PET-MAD-S 1.6 (machine-learned potential) run on tetragonal magnesium fluoride(101) surface, 7.7 Å thick finished: surface formation energy = 0.9 J m-2
mBJ run on cubic spinel cadmium indate finished: theoretical widest band gap in the vicinity of the Fermi level = 2.890 eV, theoretical HOMO-LUMO energy gap ΔEHL = 2.890 eV
PBE run on HgPb₃SeTe₃ (Amm2) finished: hole effective mass (harmonic mean over directions) = 0.138 m_e
PBE run on Au (Fm-3m), neutral C interstitial, 27-atom cell, from the pure elements (remark: doubtful: it includes the strain energy of another functional's geometry) finished: defect formation enthalpy ΔHf = 5.0 eV
PBEsol run on In2GaAs2Sb (Imm2), (010) surface, 12.9 Å film finished: ionisation energy = 4.6 eV
r²SCAN run on zirconium germanate (ZrGeO₄) (C2/m) finished: theoretical direct gap Eg,dir = 4.577 eV
PBE+D3(BJ) run on ordered In₀.₅Ga₀.₅P(100) surface (Pmn2₁), 8.0 Å thick finished: ionisation energy = 5.3 eV
PBE run on AlZr₃HfScN₂ (P3m1) finished: average DOS within approximately ±0.4 eV of the Fermi level = 0.651 states/eV per atom